formula	system	method	remark	IE of occupied level 7, numbered from the top with degenerate levels merged [eV]	IE of occupied level 8, numbered from the top with degenerate levels merged [eV]
gaseous VI	name: vanadium monoiodide	G0W0@ωB97X-D3(BJ)//ωB97X-D3(BJ)	not checked against measurements	10.1	19.6